DFT results

According to r²SCAN, double perovskite Ca₂InTaO₆ (window: 80 110) has a position of the strongest infrared absorption line in the range 80 to 110 cm⁻¹ of 95 cm^-1, an integrated intensity of the strongest infrared band in the 80–110 cm⁻¹ region of 122 km/mol per formula unit, an integrated infrared intensity per unit volume over the 80–110 cm⁻¹ region of 0.99 km/mol per Å³, a strength of the most intense infrared absorption line from 80 to 110 cm⁻¹, normalised to the whole-spectrum total of 1 % and a highest zone-centre vibrational wavenumber excluding the longitudinal-optical (LO) shift of 794 cm^-1.